First-principles data

With r2SCAN meta-GGA, we obtain for Na2Li2Rh4Pd8Ge3Si3 (C2/m) a volume of 14.3 Å³ per atom.
With r2SCAN meta-GGA, we obtain for CaPd2Sn (Fm-3m) a volume of 19.0 Å³ per atom.